Calculated properties

* interstitial B at the coincidence interface of Si-terminated CoSi2(111) with Ti(0001), one solute atom per 0.86 nm², matched at 7:12 surface cells, rotated by 10.9°, Ti strained by -2.2% and -2.2%: r²SCAN (remark: not checked against measurements; an idealized interface, with no sites tried inside the Ti; the partner has distorted; it's nearly two separate defects in one place; the host has moments that may be an artifact; the interface was relaxed in a higher electronic state) segregation energy from its most stable form, which pushes one Co off its site into an interstice, in bulk CoSi2 (negative if bound) (most stable site) -1.89 eV